r2SCAN run on ZrBe4C3 (R-3m) finished: magnetic moment = 0.00 μB/atom
r2SCAN+rVV10 run on Rb2SnTe4 (Pnma) finished: magnetic moment = 0.00 μB/atom
r2SCAN run on TlGeTaO5 (Pnma) finished: magnetic moment = 0.00 μB/atom
r2SCAN run on MgInAlS4 (I-4) finished: magnetic moment = 0.00 μB/atom
r2SCAN+rVV10 run on Hg3TeI4 (Cc) finished: magnetic moment = 0.00 μB/atom
r2SCAN run on ScAl2B6 (P6/mmm) finished: magnetic moment = 0.00 μB/atom
r2SCAN run on PtTl2 (Fm-3m) finished: magnetic moment = 0.00 μB/atom
r2SCAN run on PbLa4SnS8 (I-4) finished: magnetic moment = 0.00 μB/atom
r2SCAN+rVV10 run on LuZnHfN3 (R3m) finished: magnetic moment = 0.00 μB/atom
r2SCAN+rVV10 run on AgAuSiSe3 (Cc) finished: magnetic moment = 0.00 μB/atom
r2SCAN+U run on Bi2FeScO6 (Pc) finished: magnetic moment = 0.00 μB/atom
r2SCAN run on ordered ScSe0.75S0.25 (P-3m1) finished: magnetic moment = 0.00 μB/atom